According to DFT-PBE, Mg6ZnO7 in R-3m (-2.25% biaxial strain parallel to (10-10)) has an electron effective mass of 0.44 m_0. At the PBE+D3 level, NaLiO8Cl2 in Amm2 (-2.4% biaxial strain parallel to (100)) shows a calculated electronic band gap of 5.40 eV. According to DFT-HSE06, a 2D form of Sb2Te3 has an electron affinity (EA) of 4.23 eV. According to DFT-r2SCAN, IrPt3Ni4Si8 in Pm has a calculated electronic band gap of 0.00 eV. At the DFT-PBEsol level, Ti2NbN3 in I4/mmm (-1.2% biaxial strain parallel to (001)) shows a N(E) within ~0.2 eV of E_F of 0.407 states/eV per atom, a strain energy of 6.941 meV atom⁻¹ and a direction-averaged in-plane stress σ_ip (positive for tension) of -9.793 GPa. According to DFT-PBEsol, PdNiSn2 in Pmn21 has a ρ of 9.441 g cm⁻³, a mean nearest-neighbour (NN) spacing of 2.587 Å, an a-axis lattice constant of 3.873 Å, a unit cell dimension b of 6.008 Å, a cell length c of 6.085 Å and an avg. NN distance at the Sn site (8 neighbors) of 2.807 Å. At the PW91 level, SrAl2Si2 in P-3m1 shows an E_f of -0.36 eV atom⁻¹. According to PET-MAD-S 1.6 (machine-learned potential), HfGe2SiO8 in Cmm2 (remark: without LO-TO splitting) has a highest phonon wavenumber at q = 0 (without LO–TO splitting) of 884 1/cm.